Compound & System & Method & Remark & Result \\
\hline
a 3-atom Ir cluster on Si(111), with one H on each top Si atom & lowest form found, including any reaction with the surface & r2SCAN+rVV10 & this method missed its lab check; it reacts with the surface, and a lower structure may well be missing & island binding energy per atom with respect to well-separated adatoms (> 0 if bound) 1.48 eV; excess energy per atom relative to the bulk metal 0.91 eV; E$_{bind}$ per atom, free-atom reference (positive = stable) 6.66 eV \\
third intermediate in the aqueous cleavage of the Si-N bond of Si(NH2)3-NHSi(CH3)3 (a cluster model of SiCN) by HF with H3O⁺ & 3 further explicit waters, etchant at 1 mol/L, its parts already together, associative path; at this point: adduct & B3LYP-D4/C-PCM & - & Si–N(leaving group) distance 1.793 Å \\
amorphous 1:1:2 indium-gallium-zinc oxide & O atom (bonded to 1 In, 1 Ga and 2 Zn; to 1 In, 1 Ga and 1 Zn without the defect; 3.98 Å from the defect) at interstitial H (charge -1; as a hydroxyl; nearest metals Zn at 2.3 Å, Zn at 2.4 Å, In at 2.5 Å, Zn at 2.8 Å and Zn at 3.1 Å) & r²SCAN & such values missed their lab check; a learned potential made the glass; metals trap two of the electrons, and in HSE06 such forms are almost never as stable as charge +1 & C_Q (e²qQ/h) of ¹⁷O 2.31 MHz; EFG tensor asymmetry 0.46 \\
bare W(110) & reaction [C5H14NSi]* + HfCp(NMe2)3 → NMe2* + [C5H14NSi]Hf(C5H5)(NMe2)2* (HfCp(NMe2)3 = (cyclopentadienyl)tris(dimethylamido)hafnium) at a full inhibitor layer of (dimethylamino)trimethylsilane (bound by SiMe3(NMe2) → SiC5H14N* + ½ H2; 2.0 per nm²), 1.48 nm² cell & optB88-vdW//r2SCAN+rVV10 & not checked against measurements; from a constrained structure, not a true saddle & TS energy relative to separated reactants 2.20 eV; activation energy from the adsorbed state 3.11 eV \\